DFT results

At the HSE06 level, Tl<sub>2</sub>SnO<sub>3</sub> (Cmcm) shows a calculated band gap of 1.80 eV. According to r2SCAN+rVV10, Lu<sub>4</sub>In<sub>2</sub>Se<sub>7</sub> (Amm2) has a density of 6.79 g/cm³, an energy above competing phases of 33 meV/atom and a cohesive energy of 4.95 eV/atom. At the GGA-PBEsol level, TlVO<sub>3</sub> (Pbcm) shows a volume of 16.3 Å³/atom. According to r²SCAN, LaRh<sub>2</sub>B<sub>2</sub>C (I4/mmm) has a calculated band gap of 0.00 eV. According to rev-vdW-DF2, AgSnF<sub>7</sub> (P-1) has a formation energy of -1.80 eV/atom. According to r²SCAN, InP: the InP(110) surface with 2 O, 1 Si and 2 H added, structure 4fdb9b has an energy from the start of -0.91 eV. According to r²SCAN, BaIr<sub>6</sub>B<sub>3</sub> (P-6m2) has a volume of 15.5 Å³/atom. At the r²SCAN level, the hydrogen interstitial (H<sub>i</sub>) in W<sub>4</sub>Re<sub>2</sub>B<sub>3</sub> (I4/mcm) shows a binding energy of one added H atom of -0.76 eV, a volume that one added H atom takes up of 2.3 Å³ and a change of the cell's net moment with one H atom added of 0.00 μB. At the RPBE level, the (001) face of V<sub>3</sub>CrB<sub>4</sub> (Amm2) shows an adsorption energy of O by RPBE of -1.50 eV. At the RPBE against the same mixture level, BaAl<sub>3</sub> (Cmcm) (compare: mixture) shows an energy in RPBE above the mixture of its competing phases of 22 meV per atom. At the HSE06 level, Hf2Br6Cl (P-1) shows a calculated band gap of 1.20 eV. At the B3LYP-D3(BJ) level, B(OMe)(NMe2)2, 400 °C shows a saddle energy on oxide of 0.35 eV and a reaction energy on oxide of -0.65 eV. At the r²SCAN level, TlBi(PO4)2 (I-4) shows a density of 7.35 g/cm³, an energy above competing phases of 52 meV/atom and a cohesive energy of 4.70 eV/atom. At the r²SCAN level, ScCuSi (Pnma) shows a density of 4.87 g/cm³, an energy above competing phases of -42 meV/atom, a cohesive energy of 4.89 eV/atom and a states at Fermi level of 0.30 per eV per atom. When it is measured, the density is 4.81 g/cm³ (TiNiSi type, X-ray density, X-ray diffraction). According to r²SCAN, Ba<sub>2</sub>YNbO<sub>6</sub> (Fm-3m) has a mean surface energy of the equilibrium shape of 1.20 J/m², a flatness of the equilibrium shape of 1, an elongation of the equilibrium shape of 1, a sphericity of the equilibrium shape of 0.92 and a formation energy of a 5 nm particle of -3.247 eV per atom. At the DFT code (PBE) level, the Cu Σ5(310) grain boundary co-doped with C and Sc shows a boundary energy of -0.693 J/m², a segregation energy of -1.03 eV per solute and a boundary expansion of 1.22 Å. At the HSE06 level, KAlSbH (P3m1) shows a calculated least direct gap of 2.60 eV. According to r²SCAN, Na<sub>3</sub>BaLaO<sub>4</sub> (Pm) has a formation energy of -2.32 eV/atom. At the r²SCAN level, Zr<sub>7</sub>Pd<sub>13</sub> (P4/mmm) shows a magnetic moment of 0.00 μB/atom. At the r²SCAN level, Lu5ScGa10O24 (I4122) shows a density of 7.43 g/cm³, an energy above competing phases of 9 meV/atom and a cohesive energy of 5.83 eV/atom. At the DFT code (r2SCAN) level, Ga in −1.6% strained Si(001) in the presence of Al (Δμ = −0.4 eV) shows a surface energy of 1.40 J/m², a clearing potential of -0.520 eV, a distance to a phase boundary of 0.12 eV and a segregation energy of -1.39 eV. At the r2SCAN+rVV10 level, Rb<sub>2</sub>ThB<sub>6</sub>O<sub>12</sub> (R-3) shows a formation energy of -2.81 eV/atom. According to r2SCAN+rVV10, Zn<sub>3</sub>As<sub>2</sub>O<sub>6</sub> (Pbam) has a calculated least direct gap of 3.81 eV. According to VASP (PBEsol), niobium-doped MoS<sub>2</sub> with a dopant concentration of 10^19.5 cm⁻³, grown at 700 °C and anion share 0.85 has a log10 of the holes per cm³ of 19.04, a log10 of the solubility per cm³ of 20.75 and a supersaturation of -0.655 eV. According to r2SCAN+rVV10, the (001) face of ottemannite Sn<sub>2</sub>S<sub>3</sub> has a surface energy of 0.22 J/m2. At the r²SCAN level, the (10-11) surface of CaMgSi (P63/mmc) shows a surface energy of 0.91 J/m2. According to r²SCAN, LiSrHfPd (P4/nmm) has a states at Fermi level of 0.452 per eV per atom. According to r²SCAN, the (10-13) face of LaCuSi (P6<sub>3</sub>/mmc) has a surface energy of 1.27 J/m2. At the HSE (33% exact exchange) defect energies in mass action level, SnSe, doped with 10^18.1 cm⁻³ Na, grown at 200 °C with anion share 1 (remark: in holes, at the solubility limit) shows a log10 of the doping limit per cm³ of 18.07. According to r2SCAN+rVV10, the (20-21) face of YIr<sub>3</sub>B<sub>2</sub> (P6/mmm) has a surface energy of 2.40 J/m2. According to r²SCAN, CsLa<sub>5</sub>H<sub>5</sub>S<sub>4</sub> (R3m) has a formation energy of -1.54 eV/atom. According to r²SCAN, Ba<sub>3</sub>In<sub>2</sub>O<sub>5</sub>Cl<sub>2</sub> (I4/mmm) has a formation energy of -2.52 eV/atom.